Relaxed structures from a DFT study of an Al vacancy near the interface of SiO2 on the polar faces of Al0.25Ga0.75N

They can include metastable forms and reference structures, such as a clean host or a free molecule. Learned potentials proposed many of the starting structures, and made any amorphous part.

A periodic cell (Al19Ga59H6N75O73Si33, charge +1), relaxed in r2SCAN:
265
Lattice="11.4786 0 0 -0.4415 11.4701 0 0.8757 -0.6175 24.9292" pbc="T T T"
N 2.241 8.797 0.318
N 8.425 7.184 0.518
Ga 4.095 9.305 0.482
N 4.647 11.109 0.586
N 9.381 4.131 0.668
N 6.226 4.833 0.689
N 3.243 5.659 0.669
N 0.118 6.424 0.683
N 5.369 7.82 0.7
N 1.018 3.35 0.847
N 1.891 0.359 0.858
N 10.367 1.093 0.95
N 7.236 1.868 0.873
N 10.755 9.52 0.873
N 7.752 10.245 0.888
N 4.122 2.638 0.974
Ga 7.994 5.373 1.24
Ga 1.902 6.975 1.208
Ga 10.242 7.677 1.247
Ga 11.139 4.663 1.318
Al 1.056 10.02 1.266
Ga 6.813 0.069 1.393
Ga 3.745 0.798 1.367
Ga 9.02 2.374 1.419
Ga 2.775 3.928 1.438
Al 4.968 6.068 1.414
Ga 7.062 8.468 1.44
Al 9.479 10.815 1.447
Al 0.597 1.61 1.46
Ga 5.907 3.138 1.507
N 8.023 5.441 3.231
N 4.938 5.9 3.194
N 1.96 6.971 3.212
N 10.191 7.71 3.231
N 1.145 9.935 3.191
N 6.868 0.11 3.321
N 3.816 0.695 3.328
N 0.669 1.588 3.324
N 11.172 4.661 3.27
N 9.476 10.788 3.32
N 9.021 2.403 3.361
N 5.948 3.126 3.413
N 2.782 3.904 3.368
N 6.963 8.583 3.481
Ga 2.003 0.292 3.909
Ga 10.366 1.119 3.946
Ga 4.16 2.611 3.948
Ga 9.392 4.217 3.929
Al 6.291 4.939 3.888
Al 3.298 5.682 3.877
Ga 0.105 6.44 3.868
Ga 10.753 9.476 3.88
Ga 7.268 1.886 3.999
Ga 1.03 3.395 3.954
Ga 8.399 7.202 3.954
Al 2.124 8.613 4.001
Ga 7.715 10.321 3.994
N 5.536 8.625 4.141
Ga 4.793 10.974 4.063
N 5.548 8.226 5.618
N 1.981 0.348 5.843
N 6.375 4.984 5.793
N 3.257 5.775 5.785
N 0.221 6.47 5.838
N 2.461 8.749 5.809
N 10.826 9.522 5.821
N 10.371 1.137 5.878
N 7.242 1.868 5.931
N 4.151 2.663 5.885
N 1.024 3.457 5.885
N 9.477 4.24 5.875
N 8.554 7.269 5.881
N 7.699 10.381 5.93
N 4.659 11.071 5.971
Ga 5.067 6.304 6.341
Al 1.968 6.966 6.443
Ga 3.732 0.879 6.514
Ga 0.661 1.645 6.5
Ga 9.031 2.425 6.48
Ga 5.933 3.215 6.496
Ga 2.82 3.976 6.45
Al 11.217 4.71 6.465
Ga 8.107 5.476 6.532
Ga 10.342 7.754 6.481
Ga 7.262 8.581 6.522
Al 4.203 9.313 6.454
Ga 1.087 10.065 6.501
Ga 9.503 10.819 6.494
Al 6.837 0.139 6.559
N 11.228 4.694 8.347
N 1.966 6.987 8.323
N 6.815 0.141 8.434
N 0.7 1.6 8.438
N 9.028 2.409 8.396
N 5.906 3.256 8.447
N 2.855 3.945 8.385
N 5.114 6.3 8.411
N 10.327 7.795 8.422
N 4.228 9.25 8.351
N 1.118 10.116 8.444
N 9.502 10.792 8.419
N 3.713 0.911 8.457
N 8.082 5.468 8.478
N 7.184 8.517 8.472
Ga 2.433 8.778 8.932
Ga 10.361 1.131 9.01
Al 4.159 2.705 8.955
Ga 9.462 4.191 9.039
Ga 3.339 5.718 9
Ga 0.161 6.483 8.968
Ga 7.718 10.313 9.039
Ga 4.606 11.07 9.049
Al 2.005 0.396 9.089
Ga 7.254 1.952 9.055
Ga 1.08 3.419 9.055
Al 6.354 4.992 9.111
Ga 8.562 7.263 9.119
Al 5.471 8.03 9.144
Ga 10.83 9.556 9.12
N 4.126 2.755 10.785
N 10.345 1.145 10.908
N 9.476 4.129 10.946
N 0.205 6.512 10.89
N 2.412 8.711 10.858
N 7.746 10.316 10.948
N 2.038 0.415 11.031
N 7.294 1.948 11.001
N 1.036 3.335 10.999
N 3.259 5.75 10.987
N 4.574 11.046 11.03
N 6.351 4.965 11.079
N 8.585 7.268 11.056
N 5.389 8.101 11.137
N 10.881 9.601 11.11
Al 1.931 6.976 11.192
Ga 6.837 0.139 11.537
Ga 3.854 1.035 11.55
Ga 11.24 4.695 11.547
Al 0.595 1.564 11.595
Al 9.062 2.397 11.584
Ga 5.855 3.116 11.582
Ga 1.234 10.074 11.622
Ga 9.483 10.855 11.581
Ga 2.797 3.927 11.65
Ga 8.195 5.431 11.665
Ga 7.263 8.56 11.697
Al 3.992 9.357 11.662
Ga 5.015 6.239 11.799
Ga 10.377 7.76 11.771
O 5.074 1.968 13.028
O 2.672 9.774 13.111
O 11.744 0.968 13.208
H 2.852 3.859 13.17
O 6.968 -0.049 13.307
O 9.338 2.145 13.273
O 11.393 5.152 13.288
H 10.567 7.867 13.287
O 8.693 5.261 13.388
O 7.551 8.924 13.468
O 5.001 6.044 13.624
O 9.114 11.046 13.75
Si 10.322 1.093 13.985
Si 7.524 10.419 14.053
Si 10.08 5.242 14.208
Si 5.194 2.265 14.645
O 3.266 7.694 14.584
Si 2.999 9.277 14.679
O 6.371 3.406 14.771
O 4.4 10.028 14.9
Si 4.141 6.363 14.953
O 3.714 2.709 15.126
O 10.14 4.004 15.24
O 3.004 5.231 15.24
O 10.085 6.555 15.194
O 10.634 1.461 15.524
O 5.595 1.007 15.563
O 6.929 10.479 15.569
O 1.142 3.255 15.687
Si 2.683 3.749 15.813
O 1.876 9.533 15.814
Si 5.377 10.907 15.846
O 7.739 5.584 15.901
Si 11.06 2.964 16.032
Si 7.106 4.07 16.07
O 5.034 6.602 16.328
Si 8.93 6.665 16.302
O 8.606 8.26 16.532
O 10.89 9.651 16.632
O 8.114 3.004 16.752
O 5.898 4.277 17.139
Si 0.935 9.373 17.144
O 4.886 10.545 17.335
O 2.978 3.769 17.381
Si 9.449 9.388 17.352
O 10.607 3.07 17.597
O 8.596 10.743 17.639
Si 5.564 5.775 17.66
O 9.443 6.182 17.765
O 1.018 7.903 17.874
Si 9.049 2.967 18.089
O 1.404 10.504 18.23
O 6.89 6.281 18.503
Si 3.108 4.606 18.733
O 4.352 5.649 18.715
Si 5.354 -0.468 18.882
O 8.861 1.587 18.89
Si 8.4 5.778 18.939
O 9.863 8.905 18.852
Si 8.451 0.038 18.965
O 1.787 5.517 18.952
O 4.456 0.875 19.076
O 8.55 4.165 19.081
O 6.875 -0.073 19.175
Si 1.331 7.041 19.238
Si 1.655 -0.38 19.743
O 3.379 3.43 19.801
O 4.431 9.71 19.766
O 2.068 1.173 19.929
Si 3.554 1.844 20.033
O 2.558 7.809 19.956
Si 9.931 9.835 20.186
O 11.166 10.866 20.192
O 8.873 6.49 20.315
O 11.543 6.875 20.262
O 8.629 10.771 20.278
Si 3.23 9.091 20.663
O 2.13 10.269 20.794
Si 10.166 7.122 21.063
O 10.023 8.717 21.336
O 4.308 1.853 21.464
O 5.761 -0.312 22.025
O 3.574 8.601 22.192
Si 5.212 1.113 22.542
O 10.1 6.479 22.598
O 1.421 7.295 23.177
O 6.453 1.811 23.335
O 5.289 4.011 23.25
O 8.746 4.02 23.334
O 11.441 4.226 23.253
O 2.707 4.705 23.28
O 7.411 6.219 23.319
O 10.177 1.845 23.395
O 4.733 6.474 23.445
Si 2.558 8.368 23.445
O 1.531 0.876 23.528
O 8.585 8.313 23.536
Ga 6.088 10.49 23.484
O 7.83 10.88 23.543
Ga 1.13 5.54 23.64
O 5.863 8.658 23.559
O 1.922 9.862 23.613
O 4.119 0.598 23.698
Ga 6.997 3.601 23.711
Si 8.942 6.748 23.694
O 10.357 10.26 23.716
Si 10.176 3.403 23.774
Si 4.171 4.977 23.807
Si 6.161 7.101 23.839
Ga 11.271 0.539 23.901
Si 2.701 -0.079 24.022
Si 8.867 9.793 24.049
H 8.098 1.227 24.777
H 1.92 2.712 24.751
H 11.567 9.001 24.782
H 5.071 2.032 24.887

A periodic cell (Al19Ga59H6N75O73Si33, charge +1, net moment 4 μB), relaxed in r2SCAN:
265
Lattice="11.4786 0 0 -0.4415 11.4701 0 0.8757 -0.6175 24.9292" pbc="T T T"
N 2.278 8.833 0.398
N 8.5 7.157 0.459
N 4.633 11.085 0.53
N 9.403 4.147 0.673
N 6.246 4.88 0.711
N 3.283 5.709 0.68
N 0.162 6.437 0.684
N 5.416 7.935 0.68
N 1.882 0.406 0.845
N 1.034 3.388 0.832
N 10.747 9.553 0.83
N 7.786 10.334 0.802
N 10.376 1.124 0.91
N 7.23 1.898 0.85
N 4.135 2.7 0.933
Ga 4.071 9.325 1.1
Ga 8.032 5.396 1.232
Ga 1.92 7.026 1.233
Ga 10.296 7.7 1.21
Ga 7.227 8.515 1.218
Ga 6.793 0.079 1.32
Ga 3.745 0.851 1.275
Ga 11.156 4.692 1.319
Al 5.015 6.16 1.302
Al 1.045 10.061 1.258
Al 0.596 1.648 1.436
Ga 9.019 2.382 1.388
Ga 2.784 3.972 1.405
Al 9.484 10.851 1.414
Ga 5.914 3.163 1.479
N 7.462 8.554 3.143
N 3.876 9.451 3.065
N 8.046 5.436 3.235
N 4.949 5.936 3.182
N 1.981 7.006 3.239
N 10.302 7.71 3.2
N 1.084 9.987 3.184
N 6.78 0.082 3.281
N 3.723 0.866 3.262
N 0.631 1.639 3.304
N 8.982 2.396 3.338
N 2.801 3.984 3.345
N 11.177 4.681 3.271
N 9.455 10.801 3.295
N 5.921 3.184 3.397
Ga 1.952 0.328 3.866
Ga 10.337 1.126 3.925
Ga 4.127 2.657 3.937
Ga 1.026 3.422 3.941
Ga 9.408 4.193 3.921
Al 6.368 4.928 3.941
Al 3.219 5.728 3.924
Ga 0.174 6.464 3.871
Ga 8.568 7.171 3.909
Al 2.325 8.743 3.889
Ga 10.772 9.497 3.859
Ga 7.675 10.318 3.932
Ga 4.588 11.06 3.918
Ga 7.226 1.863 3.963
N 1.945 0.336 5.814
N 6.342 4.959 5.824
N 3.239 5.75 5.815
N 0.201 6.444 5.845
N 2.406 8.735 5.801
N 10.78 9.507 5.806
N 10.329 1.109 5.858
N 7.201 1.825 5.897
N 4.123 2.649 5.876
N 1.001 3.438 5.872
N 9.451 4.208 5.869
N 8.546 7.231 5.851
N 7.635 10.308 5.875
N 4.604 11.008 5.874
N 5.43 8.015 6.117
Al 1.937 6.978 6.436
Al 6.772 0.08 6.497
Ga 3.699 0.846 6.481
Ga 0.624 1.618 6.478
Ga 8.991 2.39 6.462
Ga 5.908 3.166 6.498
Ga 2.782 3.946 6.464
Al 11.193 4.69 6.459
Ga 8.095 5.451 6.537
Ga 5.009 6.179 6.546
Ga 10.329 7.737 6.471
Ga 7.249 8.511 6.526
Al 4.1 9.294 6.484
Ga 1.054 10.036 6.463
Ga 9.449 10.783 6.458
N 11.194 4.665 8.341
N 1.94 6.957 8.327
N 6.769 0.1 8.387
N 3.681 0.884 8.432
N 0.661 1.571 8.418
N 8.988 2.378 8.378
N 5.876 3.218 8.447
N 2.818 3.913 8.395
N 10.293 7.767 8.414
N 4.174 9.238 8.39
N 1.076 10.09 8.425
N 9.451 10.763 8.389
N 8.046 5.438 8.481
N 5.064 6.224 8.532
N 7.157 8.478 8.488
Ga 2.375 8.749 8.948
Ga 10.322 1.097 8.988
Ga 7.22 1.903 9.038
Al 4.125 2.672 8.954
Ga 1.039 3.384 9.048
Ga 9.431 4.157 9.031
Ga 0.132 6.457 8.96
Ga 7.674 10.287 9.025
Al 1.969 0.366 9.064
Ga 3.27 5.676 9.061
Ga 8.537 7.23 9.128
Ga 10.789 9.536 9.098
Ga 4.569 11.051 9.052
Al 6.334 4.936 9.158
Al 5.429 8.002 9.161
N 4.096 2.725 10.786
N 10.311 1.112 10.887
N 9.444 4.096 10.938
N 0.163 6.484 10.879
N 2.366 8.677 10.876
N 7.707 10.287 10.936
N 2.006 0.388 11.009
N 7.265 1.911 10.984
N 1 3.302 10.989
N 3.205 5.715 11.038
N 4.542 11.023 11.03
N 6.328 4.923 11.11
N 8.549 7.238 11.062
N 5.352 8.074 11.15
N 10.841 9.577 11.092
Al 1.879 6.947 11.235
Ga 6.805 0.109 11.538
Ga 3.817 1.005 11.542
Ga 11.207 4.665 11.535
Al 0.561 1.532 11.575
Al 9.033 2.362 11.571
Ga 5.828 3.075 11.594
Ga 1.193 10.055 11.612
Ga 9.447 10.828 11.57
Ga 2.755 3.882 11.669
Ga 8.172 5.399 11.676
Ga 7.227 8.534 11.7
Al 3.953 9.334 11.669
Ga 4.984 6.209 11.812
Ga 10.343 7.738 11.762
O 5.066 1.952 13.032
O 2.664 9.778 13.107
O 11.721 0.933 13.187
H 2.798 3.759 13.185
O 6.956 -0.068 13.305
O 9.322 2.12 13.26
O 11.408 5.139 13.269
H 10.552 7.855 13.275
O 8.711 5.245 13.383
O 7.531 8.905 13.467
O 4.993 6.022 13.632
O 9.097 11.023 13.745
Si 10.307 1.07 13.975
Si 7.507 10.398 14.057
Si 10.1 5.231 14.198
Si 5.204 2.263 14.646
O 3.261 7.694 14.564
O 6.386 3.402 14.748
Si 3.003 9.28 14.674
O 4.405 10.029 14.891
Si 4.127 6.361 14.952
O 3.731 2.718 15.135
O 10.161 3.99 15.222
O 2.985 5.232 15.235
O 10.108 6.548 15.175
O 10.634 1.447 15.508
O 5.607 1.008 15.564
O 6.92 10.467 15.574
O 1.155 3.229 15.684
Si 2.687 3.747 15.816
O 1.897 9.546 15.817
O 7.75 5.594 15.871
Si 5.369 10.906 15.854
Si 11.07 2.946 16.021
Si 7.116 4.08 16.045
O 5.021 6.61 16.321
Si 8.946 6.669 16.278
O 8.639 8.269 16.504
O 10.923 9.658 16.627
O 8.125 3.017 16.73
O 5.904 4.288 17.107
Si 0.966 9.393 17.154
Si 9.477 9.395 17.336
O 4.857 10.555 17.337
O 2.98 3.777 17.383
O 10.614 3.063 17.583
Si 5.571 5.78 17.643
O 8.623 10.75 17.615
O 9.456 6.178 17.736
O 1.07 7.929 17.888
Si 9.054 2.971 18.071
O 1.43 10.532 18.234
O 6.903 6.29 18.468
Si 3.124 4.612 18.736
O 4.375 5.647 18.712
O 9.883 8.912 18.835
Si 5.361 -0.461 18.888
Si 8.467 0.038 18.942
O 8.863 1.592 18.869
Si 8.409 5.783 18.909
O 1.813 5.536 18.954
O 6.892 -0.08 19.137
O 4.48 0.89 19.105
O 8.556 4.17 19.06
Si 1.37 7.061 19.251
Si 1.678 -0.369 19.755
O 3.388 3.44 19.805
O 4.445 9.723 19.777
O 2.089 1.183 19.953
O 2.588 7.812 20.003
Si 3.573 1.859 20.059
O 11.561 6.887 20.241
Si 9.947 9.842 20.172
O 11.184 10.872 20.184
O 8.879 6.504 20.274
O 8.647 10.78 20.254
Si 3.259 9.106 20.696
O 2.144 10.274 20.807
Si 10.175 7.126 21.024
O 10.03 8.716 21.312
O 4.324 1.899 21.49
O 5.79 -0.251 22.036
O 3.633 8.656 22.225
O 10.11 6.445 22.531
Si 5.243 1.156 22.561
O 5.349 4.165 23.209
O 1.517 7.318 23.215
O 6.149 8.646 23.161
O 6.45 1.917 23.349
O 11.485 4.26 23.273
O 2.749 4.713 23.295
O 10.187 1.902 23.376
O 8.785 4.104 23.366
O 7.402 6.248 23.38
O 8.233 -0.563 23.51
O 1.555 0.898 23.489
O 4.697 6.595 23.513
Si 2.663 8.386 23.511
Ga 6.042 10.399 23.471
Ga 1.183 5.572 23.645
Si 8.969 6.722 23.644
O 8.74 8.313 23.564
O 1.975 9.869 23.646
O 10.365 10.337 23.592
O 4.139 0.637 23.715
Ga 7.023 3.692 23.685
Si 10.211 3.449 23.78
Si 4.201 5.065 23.803
Si 6.156 7.232 23.804
Ga 11.289 0.586 23.85
Si 2.717 -0.055 24.009
Si 8.886 9.853 23.955
H 1.935 2.756 24.735
H 11.567 9.029 24.738
H 8.074 1.256 24.753
H 5.106 2.127 24.848

A periodic cell (Al19Ga59H6N75O73Si33, charge +4, net moment 1 μB), relaxed in r2SCAN:
265
Lattice="11.4786 0 0 -0.4415 11.4701 0 0.8757 -0.6175 24.9292" pbc="T T T"
N 2.272 8.859 0.319
Ga 4.122 9.401 0.43
N 8.507 7.207 0.451
N 4.662 11.197 0.543
N 9.409 4.187 0.697
N 0.162 6.472 0.691
N 5.445 7.944 0.691
N 1.903 0.43 0.84
N 1.054 3.421 0.844
N 6.225 4.967 0.822
N 3.316 5.775 0.769
N 10.774 9.58 0.85
N 7.798 10.373 0.794
N 10.391 1.156 0.915
N 7.238 1.952 0.868
N 4.147 2.744 0.948
Ga 8.04 5.441 1.242
Ga 1.917 7.061 1.208
Ga 10.299 7.73 1.209
Ga 7.242 8.554 1.246
Al 1.076 10.089 1.228
Ga 6.824 0.125 1.312
Ga 3.749 0.9 1.255
Ga 11.168 4.719 1.314
Al 0.612 1.675 1.429
Ga 9.041 2.417 1.386
Ga 2.794 4.009 1.413
Al 5.023 6.268 1.428
Al 9.505 10.886 1.405
Ga 5.921 3.217 1.507
N 1.98 7.007 3.243
N 10.318 7.726 3.21
N 7.453 8.572 3.151
N 1.151 9.993 3.171
N 6.828 0.119 3.28
N 3.738 0.877 3.262
N 0.662 1.644 3.304
N 9.011 2.423 3.342
N 11.19 4.678 3.274
N 8.054 5.467 3.262
N 9.476 10.831 3.293
N 5.923 3.243 3.43
N 2.824 4.012 3.357
N 5.012 6.351 3.488
Ga 1.965 0.34 3.889
Ga 10.361 1.148 3.927
Ga 9.419 4.216 3.936
Ga 0.135 6.441 3.879
Ga 8.561 7.213 3.899
Ga 10.754 9.516 3.853
Ga 7.703 10.303 3.916
Ga 5.14 -0.076 4.035
Ga 7.276 1.939 3.979
Ga 4.133 2.712 3.965
Ga 1.038 3.424 3.954
Al 6.394 4.976 4.001
Al 3.18 5.725 3.974
Al 2.054 8.653 4.016
N 4.939 7.649 4.137
N 5.083 7.742 5.391
N 1.956 0.322 5.825
N 3.208 5.697 5.848
N 2.379 8.716 5.824
N 10.796 9.498 5.805
N 10.342 1.108 5.86
N 7.219 1.801 5.903
N 4.136 2.621 5.893
N 1.003 3.419 5.881
N 9.464 4.2 5.883
N 6.375 4.915 5.866
N 0.208 6.426 5.85
N 8.563 7.212 5.856
N 7.648 10.292 5.871
N 4.631 10.98 5.869
Al 4.092 9.262 6.412
Al 6.815 0.068 6.54
Ga 3.681 0.841 6.534
Ga 0.63 1.611 6.51
Ga 9.011 2.385 6.493
Ga 5.928 3.124 6.54
Ga 2.769 3.896 6.511
Al 11.2 4.668 6.491
Al 1.927 6.926 6.493
Ga 10.377 7.723 6.5
Ga 1.04 10.053 6.525
Ga 9.495 10.803 6.481
Ga 8.121 5.427 6.581
Ga 4.997 6.049 6.562
Ga 7.526 8.567 6.641
N 4.218 9.184 8.293
N 6.789 0.081 8.404
N 0.678 1.55 8.437
N 9.003 2.359 8.399
N 2.832 3.886 8.423
N 11.21 4.648 8.366
N 1.947 6.935 8.351
N 10.307 7.755 8.432
N 9.47 10.742 8.399
N 3.701 0.854 8.452
N 5.89 3.196 8.469
N 8.066 5.42 8.508
N 5.08 6.214 8.496
N 7.17 8.461 8.48
N 1.096 10.074 8.453
Ga 10.339 1.08 9.03
Al 4.142 2.648 8.995
Ga 0.143 6.438 9.009
Ga 2.407 8.727 8.957
Al 1.984 0.351 9.116
Ga 7.238 1.89 9.082
Ga 1.049 3.362 9.094
Ga 9.451 4.134 9.072
Ga 3.279 5.654 9.09
Ga 7.7 10.293 9.078
Ga 4.589 11.012 9.063
Al 6.351 4.915 9.183
Ga 8.567 7.194 9.176
Al 5.439 7.978 9.167
Ga 10.807 9.521 9.155
N 4.11 2.708 10.812
N 10.325 1.09 10.916
N 0.181 6.473 10.916
N 2.396 8.663 10.87
N 2.029 0.376 11.04
N 7.28 1.893 11.012
N 1.012 3.283 11.023
N 9.461 4.078 10.973
N 3.223 5.7 11.044
N 7.733 10.268 10.962
N 4.559 10.997 11.023
N 6.34 4.908 11.121
N 8.565 7.223 11.088
N 5.369 8.057 11.132
N 10.863 9.563 11.128
Al 1.902 6.938 11.274
Ga 6.819 0.088 11.564
Ga 3.845 0.988 11.594
Al 0.575 1.508 11.62
Al 9.049 2.339 11.613
Ga 5.84 3.056 11.632
Ga 11.226 4.648 11.578
Ga 2.773 3.866 11.697
Ga 8.177 5.386 11.702
Ga 7.236 8.518 11.726
Al 3.97 9.318 11.689
Ga 1.223 10.042 11.66
Ga 9.468 10.813 11.651
Ga 4.996 6.194 11.835
Ga 10.361 7.726 11.811
O 5.072 1.91 13.04
O 2.66 9.768 13.1
O 11.724 0.873 13.212
H 2.816 3.769 13.212
O 6.955 -0.108 13.321
O 9.343 2.092 13.292
O 11.427 5.138 13.3
H 10.551 7.847 13.323
O 8.745 5.212 13.398
O 7.536 8.87 13.485
O 5.002 6.017 13.642
O 9.096 10.993 13.757
Si 10.319 1.038 14.019
Si 7.5 10.362 14.087
Si 10.13 5.213 14.247
O 3.25 7.681 14.536
Si 5.204 2.244 14.662
O 6.385 3.386 14.742
Si 2.993 9.266 14.68
O 4.395 10.017 14.878
Si 4.118 6.353 14.96
O 3.726 2.7 15.118
O 10.177 3.96 15.242
O 2.984 5.215 15.227
O 10.111 6.537 15.198
O 10.646 1.419 15.544
O 5.614 0.99 15.571
O 6.903 10.432 15.593
O 1.16 3.207 15.704
Si 2.692 3.73 15.822
O 7.75 5.587 15.848
O 1.876 9.543 15.802
Si 5.352 10.886 15.86
Si 7.11 4.073 16.046
Si 11.082 2.921 16.061
O 5.003 6.615 16.326
Si 8.93 6.668 16.289
O 8.623 8.266 16.498
O 10.895 9.668 16.609
O 8.123 3.022 16.738
O 5.893 4.294 17.095
Si 0.936 9.399 17.136
Si 9.457 9.397 17.329
O 4.811 10.547 17.333
O 3.012 3.757 17.38
O 10.608 3.054 17.61
Si 5.555 5.78 17.647
O 8.604 10.751 17.614
O 9.437 6.176 17.746
O 1.036 7.93 17.857
Si 9.042 2.968 18.088
O 1.398 10.533 18.222
O 6.89 6.287 18.471
Si 3.107 4.614 18.724
O 4.362 5.643 18.719
O 9.869 8.91 18.829
Si 5.332 -0.45 18.876
Si 8.439 0.039 18.936
O 8.841 1.59 18.883
O 1.785 5.53 18.902
Si 8.391 5.777 18.919
O 6.863 -0.078 19.123
O 4.457 0.902 19.113
O 8.543 4.167 19.078
Si 1.347 7.053 19.203
Si 1.64 -0.367 19.738
O 3.337 3.454 19.816
O 4.424 9.734 19.777
O 2.063 1.178 19.964
Si 3.536 1.873 20.046
O 2.574 7.795 19.956
O 11.555 6.894 20.224
Si 9.92 9.851 20.157
O 11.146 10.892 20.18
O 8.866 6.501 20.29
O 8.604 10.766 20.254
Si 3.217 9.098 20.639
O 2.095 10.25 20.79
Si 10.172 7.144 20.997
O 10.012 8.73 21.311
O 4.286 1.935 21.492
O 5.768 -0.215 21.975
O 3.583 8.634 22.187
Si 5.222 1.195 22.531
O 10.136 6.488 22.538
O 1.414 7.356 23.201
O 6.475 1.884 23.335
O 5.304 4.066 23.346
O 11.472 4.268 23.285
O 7.44 6.27 23.302
O 8.315 -0.528 23.448
O 10.161 1.91 23.426
O 8.759 4.113 23.441
O 2.743 4.765 23.407
Si 2.563 8.427 23.424
Ga 6.141 10.549 23.372
O 1.562 0.963 23.516
O 4.773 6.547 23.483
O 8.639 8.348 23.543
O 5.901 8.729 23.527
Ga 1.144 5.602 23.631
Si 8.997 6.767 23.63
O 1.937 9.92 23.623
O 10.417 10.327 23.631
O 4.157 0.648 23.715
Ga 7.015 3.665 23.71
Ga 11.3 0.606 23.838
Si 10.202 3.463 23.804
Si 6.212 7.179 23.813
Si 4.213 5.069 23.874
Si 2.719 -0.013 23.994
Si 8.925 9.867 23.95
H 1.957 2.789 24.746
H 8.087 1.323 24.77
H 11.585 9.057 24.756
H 5.111 2.173 24.861
